Computed values

[PBEsol] K₃Na₆As₂P (space group Immm), (010) plane strained biaxially by +3%, remaining dimensions unchanged: energy relative to the unstrained cell = 6.691 meV/atom, mean in-plane stress, positive in tension = 1.381 GPa
[PET-OMat-S (machine-learned potential)] CaLuNi₂As₂ (space group P3̄m1): volume = 18.5 Å³/atom
[vdW-DF-cx] WSeTe (space group C2/m), (100) plane strained biaxially by -3%, remaining dimensions unchanged: density of states within about 0.2 eV of the Fermi level = 0.274 states/eV per atom, energy relative to the unstrained cell = 29.41 meV/atom, mean in-plane stress, positive in tension = -7.173 GPa
[SOGGA] Ga3B2NAs4 (space group R3m): volume = 16.4 Å³/atom
[SevenNet-0 (machine-learned potential)] AgAuSn (space group F-43m) (remark: without LO-TO splitting): top optical phonon = 111 cm-1
[PET-OMat-S (machine-learned potential)] TaNi₅Al₄ (space group P4/mmm): volume = 12.5 Å³/atom
[r2SCAN] Ni₉InSb₂ (space group P3̄m1): volume = 12.5 Å³/atom
[PBEsol] Cd2Mg2S3Se (space group R3m): volume = 24.5 Å³/atom
[HISS] TlScF₆ (space group R3̄), at 20 gigapascals (remark: without LO-TO splitting): top optical phonon = 653 cm-1
[LDA] YHCl2 (space group P63/mmc): mean electron mass = 0.69 m_e
[PBEsol] Li₂YSbTe₄ (space group P2/m) (remark: doubtful): mean electron mass = 0.25 m_e
[EAM (force field)] Pd2AuCu3 (space group P4/mmm): lowest optical phonon at the zone centre (negative if imaginary) = 81.78 cm⁻¹